First-principles data

compound; space group; theory; DOS within ~0.4 eV of EF [states/eV per atom]
Pd7Al3 intermetallic; No. 2; HSE06; 0.228